Computed values

Crystal; Space group; Theory; Remark; Density of states at the Fermi level [states/eV per atom]
CuZnTlSb2; Pmmm; PBEsol; doubtful; 0.494